Simulation summary

- ordered TiGa₀.₅Al₀.₅ (#47), Ta at the Ti position (Ta_Ti), under +1% of biaxial strain in the (001) plane ({100} on the underlying tetragonal axes), 25% Ta: PBE lattice constant a 2.853 Å, lattice constant b 4.070 Å, lattice constant c 5.601 Å, mean distance from the doped site to its 12 nearest neighbours 2.845 Å, change in volume per atom 0.567 %